Calculations on the v_Ru[0] defect (site 1 of 3) in Ru3W3NbTa5 (space group #6) (24-site supercell) with DFT-PBEsol (remark: doubtful: the average over energy may be far from the value at the Fermi level itself, and can even change the other way) yield a DOS within ~0.4 eV of EF of 0.502 states/eV per atom. Calculations on Cu2Nb (space group #71) with DFT-r2SCAN yield a length of lattice vector a of 2.617 Å, a cell length b of 3.977 Å, a c of 7.911 Å, a volumetric mass density of 8.873 g/cm³, an average nearest-neighbor distance ⟨dNN⟩ of 2.612 Å and an average distance d_avg from Nb to the 12 nearest atoms of 2.694 Å. With DFT-PBEsol, we obtain for SnNi7 (space group #187) a DOS within ~0.4 eV of EF of 1.437 states/eV per atom, a near-EF spin polarization of -37.31 % and a largest single-site spin moment (m_max) of 0.577 μ_B. Calculations on the v_Hf[0] defect (next to 6 Hf, 1 Mn and 7 Zn) in Zn5MnHf6 (space group #71) (24-site supercell) with DFT-r2SCAN yield a DOS within ~0.4 eV of EF of 0.594 states/eV per atom.